Calculated properties

crystal  case  theory  remark  result
amorphous SiO₂ surface at a coverage of 4.1 Si-CH₃ groups per nm²  C atom (in a molecule with no bond to the surface; bonded to H, 2 C and Zr; one of 5 alike) of intact adsorbed ZrCp(NMe2)3, at a coverage of 0.69/nm²  PBEsol ΔSCF on r2SCAN+rVV10 geometries  not checked against measurements; one small patch, and a learned potential made the glass  core-level C 1s binding-energy shift (relative to C bonded to H, 2 C and Zr in gaseous ZrCp(NMe2)3) -0.88 eV
Ru(0001), with a quarter layer of O in hcp hollows (2×2)  C atom (in C8H10O2Ru; bonded to 3 H and C; one of 2 alike) of the adsorbed product of the step Ru(dmbd)(CO)3 → Ru(dmbd)(CO)2* + CO* (dmbd = 2,3-dimethylbutadiene), coverage 0.99 per nm²  RPBE ΔSCF on r2SCAN+rVV10 geometries  not checked against measurements; the product may have lower forms  core-level C 1s binding-energy shift (relative to C bonded to 3 H and C in gaseous Ru(dmbd)(CO)3, after adding the adsorbate-free surface's work function) -1.34 eV